ZrW<sub>2</sub>TiC<sub>4</sub> in #12; GGA-PBE; heat of formation -0.46 eV atom⁻¹
NaLiGeTeO6 in R3; MACE-MPA-0 (machine-learned potential); heat of formation -1.72 eV atom⁻¹
KLiAg<sub>6</sub>Se<sub>4</sub> in #8; PET-OMAD-S (machine-learned potential); heat of formation -0.33 eV atom⁻¹
MgZnSSe in #156; MACE-MPA-0+D3(BJ) (machine-learned potential); heat of formation -1.02 eV atom⁻¹
Bi<sub>3</sub>SbSeS<sub>2</sub>Te<sub>3</sub> in #8; PET-MAD-S 1.6+D3(BJ) (machine-learned potential); heat of formation -0.31 eV atom⁻¹
SrNb<sub>3</sub>C<sub>6</sub> in #160; rSCAN (remark: doubtful: it includes the strain energy of another functional's geometry); heat of formation 0.01 eV atom⁻¹
SnBiSbTe<sub>4</sub> in #160; LDA (remark: doubtful: it includes the strain energy of another functional's geometry); heat of formation -0.20 eV atom⁻¹
TiVW<sub>2</sub>N<sub>2</sub> in #44; PET-OMAD-S (machine-learned potential); heat of formation -0.74 eV atom⁻¹
cubic CsSnBr3 in Pm-3m; r²SCAN; heat of formation -1.46 eV atom⁻¹
TaNbV<sub>2</sub>O<sub>10</sub> in #1; GGA-PBEsol; heat of formation -2.53 eV atom⁻¹
AlInGa2Zn2O8 in Pm; PBE+D3(BJ) (remark: doubtful: it includes the strain energy of another functional's geometry); heat of formation -1.86 eV atom⁻¹
Hf<sub>2</sub>Ti<sub>2</sub>NbN<sub>5</sub> in #160; PET-OMat-S (machine-learned potential); heat of formation -1.62 eV atom⁻¹
AsPNb<sub>2</sub>O<sub>8</sub> in #7; GGA-PBEsol; heat of formation -2.17 eV atom⁻¹
CrNbSe<sub>4</sub> in #10; GGA-PBE (remark: doubtful: it includes the strain energy of another functional's geometry); heat of formation -0.67 eV atom⁻¹
B<sub>6</sub>N<sub>3</sub>AsP<sub>2</sub> in #157; LDA; heat of formation -0.30 eV atom⁻¹
Si<sub>3</sub>Ge<sub>3</sub>N<sub>8</sub> in #9; GGA-PBEsol; heat of formation -0.69 eV atom⁻¹
TiTaSi<sub>4</sub> in #38; PET-OMAD-S (machine-learned potential); heat of formation -0.55 eV atom⁻¹
W4CrMoN6 in P1; r²SCAN (remark: doubtful: it includes the strain energy of another functional's geometry); heat of formation -0.34 eV atom⁻¹
ScAg<sub>2</sub> in #139; PET-OMat-S (machine-learned potential); heat of formation -0.31 eV atom⁻¹
Co3Ir in Imm2; MACE-MPA-0 (machine-learned potential); heat of formation 0.02 eV atom⁻¹
Ti<sub>3</sub>MoN<sub>2</sub> in #44; GGA-PBEsol (remark: doubtful: it includes the strain energy of another functional's geometry); heat of formation -1.24 eV atom⁻¹
Al<sub>2</sub>SbBi in #122; PET-OMat-S+D3(BJ) (machine-learned potential); heat of formation 0.07 eV atom⁻¹
ScTiB<sub>4</sub> in #71; PET-OMat-S (machine-learned potential); heat of formation -0.93 eV atom⁻¹
Sb<sub>4</sub>Ga<sub>2</sub>Se<sub>6</sub>Te<sub>3</sub> in #8, free-standing 2D crystal, 1L nanosheet; PBE+D3(BJ); heat of formation -0.19 eV atom⁻¹